First-principles data

Q: What does r²SCAN give for NbV4W5 in P4/mmm?
A: The mean atomic volume is 14.9 Å3/atom.